Calculated properties

Compound	Symmetry	Case	Method	Remark	Result
moissanite-6H (SiC)	-	Si-site Ru	r2SCAN, against HSE06's band edges	-	depth of the donor charge transition level from the CBM 1.97 eV; acceptor ionization energy 2.76 eV; depth of the deepest CTL from the closest band edge 0.94 eV
scheelite-type YVO4	-	Y-site Ni	r2SCAN, against HSE06's band edges	-	depth of the donor charge transition level from the CBM 3.70 eV; acceptor ionization energy 1.14 eV; depth of the deepest CTL from the closest band edge 1.14 eV
InSiAs	Imm2	Cl in an interstitial position	r2SCAN+rVV10, against HSE06's band edges	-	depth of the donor charge transition level from the CBM 0.23 eV; acceptor ionization energy 0.94 eV; depth of the deepest CTL from the closest band edge 0.23 eV
MgTa2N4	Cmcm	Cl in an interstitial position	a hydrogen-like model (on r2SCAN's band mass)	a hydrogen-like estimate	depth of the donor charge transition level from the CBM 0.00 eV; depth of the deepest CTL from the closest band edge 0.00 eV